First-principles data

r2SCAN gives the 189Os Mössbauer resonance in Ag₃OsBr₂F₆ (C2/m, #12) an Os Mössbauer isomer shift with respect to the ¹⁸⁹Ir source of 0.29 mm/s.
r2SCAN predicts that the 189Os Mössbauer spectrum of NdOsSi3 (I4mm) has an Os Mössbauer isomer shift with respect to the ¹⁸⁹Ir source of -0.49 mm/s.